DFT results

Q: What does transition-state theory on optB88-vdW//r2SCAN+rVV10 (no better than guessing on published processes) give for the initial uptake of bis(ethylcyclopentadienyl)ruthenium with no inhibitor on bare Rh(111) vs. methylated a-SiO2 as a SiOCH model (2.8 nm⁻² Si-CH3, 1.4 nm⁻² OH) (P_prec = 10 Pa) (remark: r2SCAN+rVV10 missed its lab check on sticking probabilities; first steps on ideal surfaces, not a film's selectivity; one patch of a glass that a learned potential made; the slab may have a lower form; this approach missed its lab check on selectivity; uptake on Rh(111) may be too high; uptake on SiOCH may be too high)?
A: The log10 of the uptake rate on Rh(111) over that on SiOCH (250 °C) is 14.7 and the log10 of the uptake rate on Rh(111) over that on SiOCH (350 °C) is 12.4.